Relaxed structures from a DFT study of these cases:
- an inhibitor layer of butylphosphonic acid (bound by BuPO3H2 → PC4H10O3* + ½ H2) on bare cubic TaN(100), distorted
- a full inhibitor layer of butylphosphonic acid (bound by BuPO3H2 → PC4H10O3* + ½ H2) on bare cubic TaN(100), distorted

They can include metastable forms and reference structures, such as a clean host or a free molecule. Learned potentials proposed many of the starting structures, and made any amorphous part.

A slab (C32H80N48O24P8Ta48), relaxed in r2SCAN+rVV10 with the first 32 atoms held:
240
Lattice="12.4087 0 0 0 12.4087 0 0 0 27.5" pbc="T T F"
N 0 0 6
N 3.102 0 6
N 6.204 0 6
N 9.306 0 6
Ta 1.551 1.551 6
Ta 4.653 1.551 6
Ta 7.755 1.551 6
Ta 10.858 1.551 6
N 0 3.102 6
N 3.102 3.102 6
N 6.204 3.102 6
N 9.306 3.102 6
Ta 1.551 4.653 6
Ta 4.653 4.653 6
Ta 7.755 4.653 6
Ta 10.858 4.653 6
N 0 6.204 6
N 3.102 6.204 6
N 6.204 6.204 6
N 9.306 6.204 6
Ta 1.551 7.755 6
Ta 4.653 7.755 6
Ta 7.755 7.755 6
Ta 10.858 7.755 6
N 0 9.306 6
N 3.102 9.306 6
N 6.204 9.306 6
N 9.306 9.306 6
Ta 1.551 10.858 6
Ta 4.653 10.858 6
Ta 7.755 10.858 6
Ta 10.858 10.858 6
N 4.705 1.358 8.093
N 10.924 1.359 8.063
N 1.526 1.733 8.088
N 7.722 1.746 8.075
N 1.61 4.464 8.076
N 7.809 4.462 8.062
N 4.592 4.844 8.056
N 10.789 4.84 8.077
N 4.674 7.555 8.067
N 10.863 7.571 8.083
N 1.485 7.939 8.061
N 7.714 7.949 8.082
Ta 5.995 9.306 8.132
N 1.569 10.662 8.071
N 7.76 10.681 8.087
N 4.645 11.034 8.096
N 10.835 11.05 8.067
Ta 6.406 12.405 8.145
Ta 2.955 0.004 8.243
Ta 9.165 0.025 8.247
Ta 3.297 3.068 8.169
Ta 6.04 3.13 8.197
Ta 9.485 3.063 8.176
Ta 12.241 3.132 8.183
Ta 0.153 6.176 8.194
Ta 2.915 6.238 8.192
Ta 6.365 6.182 8.197
Ta 9.106 6.234 8.183
Ta 3.247 9.281 8.206
Ta 9.455 9.305 8.247
Ta 12.21 9.319 8.165
Ta 0.194 12.387 8.161
Ta 1.615 1.532 10.264
Ta 4.645 1.539 10.28
Ta 7.85 1.484 10.281
Ta 10.791 1.6 10.27
N 9.256 3.198 10.344
Ta 4.724 4.629 10.257
Ta 1.46 4.663 10.25
Ta 7.626 4.677 10.263
Ta 10.922 4.667 10.259
Ta 1.566 7.738 10.283
Ta 7.706 7.748 10.273
Ta 10.827 7.739 10.269
Ta 4.583 7.782 10.271
N 6.171 9.351 10.303
Ta 10.871 10.823 10.265
Ta 1.594 10.902 10.278
Ta 4.561 10.855 10.286
Ta 7.855 10.864 10.272
N 6.23 12.365 10.337
N 12.396 0.045 10.35
N 0.001 3.047 10.401
N 6.249 2.989 10.402
N 3.106 3.128 10.36
N 3.11 6.128 10.379
N 9.263 6.177 10.386
N 6.129 6.288 10.403
N 12.407 6.256 10.417
N 0.025 9.281 10.354
N 3.038 9.32 10.422
N 3.112 0.027 10.485
N 9.306 9.259 10.482
N 9.403 12.372 10.487
O 4.86 4.618 12.336
O 10.905 4.883 12.346
O 4.361 7.746 12.349
O 4.735 1.257 12.446
O 8.056 1.539 12.353
O 10.6 1.747 12.413
O 1.592 1.81 12.411
O 1.555 4.406 12.391
O 7.418 4.683 12.409
O 10.826 7.457 12.426
O 1.778 7.791 12.383
O 7.549 8.014 12.371
O 7.72 10.586 12.391
O 1.357 10.829 12.371
O 11.188 10.908 12.375
O 4.624 11.073 12.382
H 8.498 5.593 13.145
H 9.973 8.582 13.116
P 9.315 1.398 13.197
P 1.372 3.114 13.198
P 6.105 4.477 13.196
H 2.55 5.476 13.185
P 10.619 6.122 13.179
P 3.078 7.565 13.155
P 7.909 9.263 13.164
P 0.085 11.038 13.18
H 9.962 11.732 13.226
H 6.987 11.77 13.238
P 4.901 12.328 13.199
H 0.658 0.689 13.275
H 5.699 2.363 13.291
H 11.659 2.65 13.254
O 9.161 6.039 13.75
O 9.381 9.164 13.68
O 2.978 6.132 13.798
O 6.343 12.268 13.814
O 9.454 12.364 13.798
O 0.181 0.045 13.862
O 12.364 3.032 13.857
O 6.062 3.07 13.891
H 3.433 3.551 14.236
H 6.504 6.554 14.157
H 0.423 8.974 14.204
H 9.359 3.459 14.292
H 2.884 0.226 14.421
H 0.178 6.527 14.426
H 2.64 9.517 14.402
H 6.051 9.909 14.471
C 12.34 9.89 14.547
C 9.146 2.44 14.634
C 2.473 3.175 14.601
C 6.086 5.628 14.561
C 3.252 8.632 14.589
H 4.29 8.965 14.556
H 11.274 9.667 14.602
C 11.6 6.122 14.677
C 6.982 9.387 14.696
C 3.893 12.302 14.682
H 5.031 5.817 14.773
H 2.634 2.139 14.9
H 8.083 2.416 14.888
H 11.743 5.065 14.92
H 3.806 11.243 14.944
H 6.723 8.372 15.005
H 1.603 4.953 15.503
H 8.073 11.093 15.453
H 4.672 1.699 15.618
H 11.053 1.967 15.558
H 7.843 4.881 15.591
H 10.862 7.92 15.644
C 10.002 2.066 15.844
C 1.971 3.972 15.808
C 6.814 5.167 15.824
C 7.761 10.104 15.803
H 1.338 10.949 15.83
C 4.496 0.649 15.87
C 10.958 6.853 15.86
C 2.952 8.002 15.947
C 0.417 10.362 15.919
H 9.937 6.484 15.999
H 3.467 7.04 16.031
H 1.885 7.772 16.022
H 8.682 9.548 16.004
H 5.485 0.231 16.075
H 11.516 12.059 16.08
H 9.687 1.087 16.217
H 6.32 4.271 16.215
H 1.121 3.44 16.251
H 10.149 4.088 16.547
H 3.8 4.878 16.47
H 7.45 7.087 16.548
H 0.665 9.483 16.523
H 10.862 10.58 16.749
C 11.779 11.177 16.667
C 3.07 4.153 16.849
C 9.869 3.106 16.949
C 6.832 6.252 16.896
H 6.024 10.753 16.901
H 2.712 1.119 16.995
H 3.615 3.215 16.966
H 5.817 6.653 17.026
H 0.37 6.96 17.007
H 4.466 9.067 17.016
H 2.919 9.881 16.988
C 3.636 0.543 17.126
C 3.387 8.9 17.096
C 6.976 10.249 17.1
H 8.815 3.189 17.238
C 11.736 6.662 17.156
H 3.321 11.912 17.257
H 11.764 5.596 17.409
H 6.722 9.255 17.488
H 7.981 12.039 17.795
H 11.77 2.685 17.902
H 0.716 12.25 17.988
H 8.387 5.387 18.133
H 1.967 5.531 18.111
H 11.158 8.531 18.089
C 7.762 11.026 18.147
C 12.259 11.586 18.053
C 10.715 2.788 18.172
C 2.53 4.599 18.199
C 7.362 5.753 18.233
H 4.758 2.017 18.271
C 11.137 7.459 18.307
C 4.377 0.998 18.377
H 8.719 10.539 18.357
H 10.094 7.179 18.476
C 3.058 8.327 18.466
H 5.236 0.35 18.567
H 10.401 1.846 18.629
H 1.854 3.845 18.611
H 6.754 4.928 18.612
H 3.55 7.364 18.619
H 1.981 8.167 18.577
H 0.149 10.711 18.639
H 11.48 12.109 18.61
H 10.637 3.569 18.931
H 3.332 4.76 18.922
H 7.361 6.544 18.986
H 7.216 11.108 19.089
H 11.682 7.296 19.239
H 3.733 0.972 19.258
H 3.377 8.998 19.266

A slab (C36H90N48O27P9Ta48), relaxed in r2SCAN+rVV10 with the first 32 atoms held:
258
Lattice="12.4087 0 0 0 12.4087 0 0 0 27.5" pbc="T T F"
N 0 0 6
N 3.102 0 6
N 6.204 0 6
N 9.306 0 6
Ta 1.551 1.551 6
Ta 4.653 1.551 6
Ta 7.755 1.551 6
Ta 10.858 1.551 6
N 0 3.102 6
N 3.102 3.102 6
N 6.204 3.102 6
N 9.306 3.102 6
Ta 1.551 4.653 6
Ta 4.653 4.653 6
Ta 7.755 4.653 6
Ta 10.858 4.653 6
N 0 6.204 6
N 3.102 6.204 6
N 6.204 6.204 6
N 9.306 6.204 6
Ta 1.551 7.755 6
Ta 4.653 7.755 6
Ta 7.755 7.755 6
Ta 10.858 7.755 6
N 0 9.306 6
N 3.102 9.306 6
N 6.204 9.306 6
N 9.306 9.306 6
Ta 1.551 10.858 6
Ta 4.653 10.858 6
Ta 7.755 10.858 6
Ta 10.858 10.858 6
N 10.919 1.358 8.041
N 7.698 1.752 8.041
Ta 2.924 0.035 8.139
N 4.716 1.375 8.09
N 1.495 1.74 8.086
N 1.548 4.467 8.066
N 7.776 4.49 8.119
N 10.834 4.845 8.08
N 4.59 4.854 8.075
Ta 9.112 6.208 8.115
N 4.648 7.56 8.109
N 10.87 7.6 8.117
N 7.753 7.918 8.122
N 1.564 7.962 8.088
Ta 9.51 9.313 8.113
N 1.621 10.673 8.082
N 7.788 10.668 8.074
N 10.848 11.033 8.119
N 4.657 11.051 8.058
Ta 9.158 0.023 8.176
Ta 3.278 3.083 8.155
Ta 9.466 3.086 8.168
Ta 12.219 3.123 8.206
Ta 6.024 3.158 8.169
Ta 0.181 6.225 8.173
Ta 2.907 6.217 8.159
Ta 3.307 9.301 8.163
Ta 6.039 9.29 8.203
Ta 0.182 12.368 8.185
Ta 6.406 12.39 8.184
Ta 6.306 6.191 8.328
Ta 12.312 9.334 8.322
Ta 7.882 1.523 10.221
Ta 10.764 1.603 10.225
Ta 4.694 10.817 10.242
Ta 7.803 10.91 10.244
Ta 4.57 1.505 10.271
Ta 1.614 1.614 10.28
N 6.219 2.977 10.328
N 3.152 3.157 10.346
Ta 4.724 4.623 10.309
Ta 10.838 4.618 10.255
Ta 1.57 4.68 10.257
Ta 7.644 4.705 10.342
N 3.158 6.223 10.345
N 9.266 6.225 10.301
Ta 1.486 7.721 10.338
Ta 7.674 7.764 10.299
Ta 10.948 7.785 10.298
N 9.371 9.307 10.299
Ta 11.017 10.809 10.349
Ta 1.513 10.888 10.341
N 3.076 12.351 10.312
N 6.233 0.017 10.377
N 12.393 0.121 10.363
N 12.401 3.117 10.403
N 9.237 3.207 10.363
N 12.371 6.139 10.365
Ta 4.729 7.801 10.378
N 3.07 9.298 10.358
N 6.266 9.379 10.414
N 9.414 12.319 10.367
N 6.148 6.242 10.611
N 0.084 9.278 10.6
O 4.441 1.105 12.3
O 8.091 1.415 12.316
O 10.583 1.723 12.311
O 1.707 1.977 12.331
O 1.729 4.531 12.314
O 1.508 7.372 12.321
O 10.726 7.378 12.342
O 7.927 8.236 12.335
O 4.567 10.958 12.293
O 7.396 4.315 12.372
O 10.769 4.853 12.403
O 7.955 10.749 12.36
O 1.371 11.193 12.398
O 4.89 4.345 12.45
O 4.595 8.128 12.456
O 11.269 11.063 12.521
H 11.913 1.13 13.007
H 6.779 1.89 12.983
P 1.479 3.261 13.129
H 11.791 3.871 13.127
P 10.304 6.142 13.13
H 8.114 6.729 13.126
H 3.149 9.019 13.077
H 6.839 11.782 13.143
P 4.711 12.247 13.105
P 9.358 1.427 13.183
P 6.183 3.961 13.226
H 4.118 5.426 13.206
P 8.243 9.468 13.174
H 10.468 9.051 13.307
P 0.158 11.463 13.291
O 8.791 6.058 13.387
H 10.058 11.804 13.371
O 6.168 2.443 13.532
P 1.254 8.104 13.638
O 12.406 0.575 13.651
O 0.018 3.35 13.695
P 4.961 7.342 13.744
O 2.437 9.162 13.741
O 6.165 12.236 13.711
O 3.912 6.167 13.842
O 6.36 6.868 13.781
O 12.359 8.79 13.796
O 9.677 9.39 13.781
O 9.54 0.063 13.912
H 9.282 3.591 13.985
H 2.82 0.472 14.351
H 6.318 9.855 14.41
H 3.166 11.17 14.44
H 3.339 2.607 14.45
C 9.201 2.624 14.486
C 3.623 12.16 14.521
C 2.478 3.26 14.625
H 2.866 4.277 14.725
C 7.331 9.577 14.694
H 8.172 2.55 14.844
H 0.873 6.081 14.819
C 10.873 6.158 14.846
H 11.476 7.058 14.935
C 6.295 4.502 14.954
H 7.308 4.907 15.023
H 11.512 5.291 15.028
H 2.494 6.601 15.023
C 1.477 6.964 15.022
C 0.474 11.04 15.035
H 5.653 5.345 15.134
H 7.295 8.557 15.085
H 1.186 10.235 15.116
H 11.118 2.02 15.336
C 4.544 8.198 15.305
H 4.909 9.222 15.317
H 3.47 8.285 15.367
H 7.7 11.579 15.41
H 0.975 11.951 15.369
C 10.175 2.464 15.663
H 9.119 7.099 15.679
H 11.21 9.858 15.679
C 7.874 10.554 15.742
H 1.293 1.869 15.802
H 6.5 2.496 15.833
H 9.087 5.356 15.794
H 8.953 10.437 15.848
C 1.7 2.883 15.893
C 9.744 6.224 15.885
H 10.957 11.59 15.859
C 4.265 12.321 15.899
H 4.632 0.934 16.035
H 0.83 3.54 15.98
C 6.038 3.462 16.046
H 10.427 3.462 16.039
C 11.7 10.792 15.96
H 5.149 11.682 15.964
H 4.965 3.269 16.109
C 1.145 7.579 16.375
H 0.126 7.975 16.392
H 9.389 0.628 16.451
H 4.637 6.397 16.473
H 6.128 7.315 16.521
C 5.037 7.417 16.527
H 1.789 8.45 16.545
C 9.584 1.645 16.802
H 2.94 10.921 16.838
H 2.392 0.168 16.923
H 6.129 10.195 16.938
C 3.284 11.949 17.007
H 8.609 2.061 17.083
H 3.373 2.303 17.118
C 7.201 10.339 17.094
C 2.537 3.005 17.158
H 2.984 4.007 17.193
H 7.639 4.06 17.33
H 0.715 5.709 17.336
C 10.276 6.312 17.31
C 6.546 3.983 17.386
H 11.016 7.113 17.363
C 12.177 10.715 17.411
H 6.185 5.003 17.546
H 2.381 6.217 17.477
C 1.349 6.585 17.513
H 7.565 9.407 17.542
H 0.61 10.02 17.476
H 10.811 5.389 17.564
H 0.164 11.689 17.72
H 6.928 12.405 17.65
H 11.474 1.207 17.756
C 4.573 8.024 17.849
H 3.493 8.184 17.808
C 10.499 1.625 18.015
H 5.016 9.013 17.984
C 7.403 11.505 18.048
H 8.654 7.507 18.1
H 10.665 9.31 18.071
H 8.46 11.73 18.184
C 9.184 6.58 18.337
H 1.319 1.748 18.439
H 6.5 2.082 18.437
H 10.668 2.638 18.392
C 1.731 2.76 18.425
H 8.446 5.777 18.359
C 11.083 10.275 18.37
H 10.263 10.994 18.382
C 3.859 12.071 18.409
H 0.892 3.457 18.497
H 4.233 0.671 18.601
C 6.152 3.11 18.568
H 4.692 11.381 18.555
H 5.066 3.078 18.684
H 10.085 1.032 18.833
C 1.061 7.166 18.89
H 4.446 6.162 18.958
C 4.917 7.146 19.044
H 0.026 7.509 18.969
H 6.975 11.305 19.033
H 5.997 6.989 19.119
H 1.703 8.026 19.098
H 3.103 11.845 19.165
H 2.345 2.879 19.32
H 9.6 6.683 19.341
H 11.455 10.178 19.393
H 6.574 3.487 19.502
H 1.229 6.429 19.678
H 4.58 7.595 19.98

A slab (C28H70N48O21P7Ta48), relaxed in r2SCAN+rVV10 with the first 32 atoms held:
222
Lattice="12.4087 0 0 0 12.4087 0 0 0 27.5" pbc="T T F"
N 0 0 6
N 3.102 0 6
N 6.204 0 6
N 9.306 0 6
Ta 1.551 1.551 6
Ta 4.653 1.551 6
Ta 7.755 1.551 6
Ta 10.858 1.551 6
N 0 3.102 6
N 3.102 3.102 6
N 6.204 3.102 6
N 9.306 3.102 6
Ta 1.551 4.653 6
Ta 4.653 4.653 6
Ta 7.755 4.653 6
Ta 10.858 4.653 6
N 0 6.204 6
N 3.102 6.204 6
N 6.204 6.204 6
N 9.306 6.204 6
Ta 1.551 7.755 6
Ta 4.653 7.755 6
Ta 7.755 7.755 6
Ta 10.858 7.755 6
N 0 9.306 6
N 3.102 9.306 6
N 6.204 9.306 6
N 9.306 9.306 6
Ta 1.551 10.858 6
Ta 4.653 10.858 6
Ta 7.755 10.858 6
Ta 10.858 10.858 6
N 4.676 1.37 8.08
N 10.905 1.36 8.08
N 1.557 1.727 8.11
N 7.724 1.748 8.053
N 1.608 4.466 8.107
N 7.809 4.464 8.062
N 10.818 4.818 8.118
N 4.61 4.851 8.063
Ta 0.172 6.182 8.144
N 4.683 7.564 8.076
N 10.879 7.577 8.101
N 1.493 7.944 8.077
N 7.704 7.946 8.088
Ta 5.998 9.317 8.139
N 1.564 10.651 8.064
N 7.754 10.677 8.091
N 4.64 11.042 8.095
N 10.815 11.035 8.066
Ta 6.399 0 8.152
Ta 9.138 0.014 8.187
Ta 3.307 3.09 8.209
Ta 6.056 3.129 8.239
Ta 9.486 3.063 8.154
Ta 2.931 6.24 8.164
Ta 6.382 6.182 8.168
Ta 9.126 6.235 8.169
Ta 12.215 9.323 8.177
Ta 0.17 12.377 8.154
Ta 2.927 12.399 8.158
Ta 12.263 3.109 8.265
Ta 3.237 9.285 8.255
Ta 9.422 9.294 8.305
Ta 7.82 1.51 10.245
Ta 1.509 1.605 10.182
Ta 1.483 4.614 10.181
Ta 4.689 1.598 10.267
Ta 10.906 1.656 10.289
Ta 4.711 4.586 10.26
Ta 10.955 4.583 10.314
Ta 7.625 4.658 10.256
N 0.02 6.238 10.341
N 6.147 6.299 10.335
Ta 1.629 7.789 10.297
Ta 4.553 7.807 10.29
Ta 7.788 7.8 10.282
Ta 10.795 7.773 10.293
N 6.162 9.331 10.327
Ta 4.565 10.816 10.28
Ta 7.829 10.804 10.282
Ta 10.85 10.803 10.275
Ta 1.554 10.868 10.269
N 6.221 12.359 10.324
N 12.393 0.032 10.361
N 3.075 0.065 10.367
N 9.289 3.174 10.358
N 3.103 6.111 10.369
N 9.296 6.15 10.366
N 0.021 9.255 10.383
N 9.392 12.404 10.378
N 6.264 3.019 10.476
N 3.082 3.098 10.486
N 3.04 9.362 10.501
N 9.333 9.296 10.577
N 0.085 3.089 10.672
O 8.049 1.492 12.33
O 4.755 1.293 12.383
O 10.624 1.624 12.422
O 4.873 4.652 12.389
O 7.429 4.737 12.412
O 11.002 4.885 12.396
O 10.853 7.466 12.447
O 4.357 7.706 12.371
O 1.771 7.756 12.413
O 7.583 8.013 12.38
O 7.685 10.6 12.414
O 1.329 10.898 12.375
O 11.151 10.935 12.378
O 4.564 11.106 12.373
H 3.649 5.365 13.118
H 8.538 5.642 13.136
P 0.052 11.186 13.147
H 11.856 0.867 13.183
P 9.301 1.379 13.18
H 5.761 2.355 13.248
P 6.15 4.475 13.222
P 10.672 6.132 13.203
P 3.068 7.444 13.152
H 9.961 8.643 13.193
P 7.886 9.274 13.181
P 4.782 12.379 13.173
H 9.819 11.687 13.309
H 6.853 11.858 13.376
O 3.007 5.938 13.626
O 0.09 0.269 13.662
O 9.351 9.204 13.746
O 9.21 6.032 13.763
O 6.143 3.048 13.852
O 6.16 12.289 13.935
O 9.397 12.375 13.877
H 2.6 0.007 14.008
H 9.132 3.499 14.136
H 6.451 6.542 14.236
H 0.375 9.183 14.253
H 2.872 9.409 14.447
H 5.931 9.803 14.364
C 3.579 0.133 14.48
H 3.468 2.277 14.475
H 0.245 6.44 14.469
C 9.177 2.492 14.559
C 6.111 5.579 14.627
C 12.365 10.137 14.595
C 11.631 6.142 14.718
C 3.226 8.396 14.665
C 6.889 9.369 14.663
H 11.294 9.975 14.736
H 4.309 8.471 14.802
H 5.057 5.694 14.902
H 8.207 2.294 15.025
H 11.675 5.094 15.034
H 6.695 8.349 14.999
H 11.27 2.601 15.083
C 3.663 1.48 15.199
H 3.727 11.705 15.172
H 7.93 11.126 15.386
H 4.681 1.644 15.568
C 10.315 2.353 15.563
H 7.958 4.949 15.566
H 11.143 8.066 15.572
C 6.92 5.135 15.847
C 11.02 7.01 15.825
C 7.546 10.183 15.781
H 1.552 11.055 15.77
H 10.388 1.309 15.879
H 9.939 6.841 15.865
C 2.608 7.826 15.937
H 1.52 7.927 15.905
C 0.57 10.595 15.92
H 1.668 1.396 16
H 2.811 6.751 15.999
H 12.027 0.092 16.221
H 6.516 4.186 16.217
H 8.417 9.633 16.155
H 2.449 3.754 16.289
C 2.684 1.6 16.358
H 10.011 4.274 16.478
H 0.744 9.703 16.529
H 5.705 10.985 16.532
H 7.358 7.099 16.606
H 11.067 11.13 16.737
C 12.088 11.534 16.724
C 10.11 3.229 16.791
C 6.592 10.477 16.929
C 2.745 2.979 17.002
C 6.884 6.177 16.96
H 2.913 0.83 17.103
H 3.06 9.601 17.076
H 5.84 6.433 17.183
C 11.604 6.748 17.207
H 0.287 6.797 17.173
H 4.252 8.33 17.205
C 3.173 8.515 17.176
H 9.156 2.966 17.263
H 3.763 3.208 17.333
H 12.196 3.394 17.348
H 6.241 9.536 17.369
H 11.362 5.727 17.514
H 7.568 12.296 17.575
C 11.246 3.084 17.791
H 2.089 3.051 17.871
H 8.636 5.489 18.037
H 11.332 8.763 17.964
C 7.245 11.342 17.999
H 11.356 2.042 18.102
C 7.582 5.705 18.228
C 11.068 7.736 18.234
C 0.182 11.707 18.151
H 1.171 12.169 18.167
H 9.977 7.686 18.288
H 8.128 10.85 18.414
C 2.535 8.048 18.475
H 1.474 8.308 18.51
H 7.123 4.79 18.612
H 2.611 6.962 18.583
H 11.083 3.685 18.688
H 0.262 10.74 18.656
H 11.922 12.332 18.744
H 6.562 11.554 18.823
H 7.533 6.46 19.016
H 11.461 7.539 19.233
H 3.015 8.506 19.341
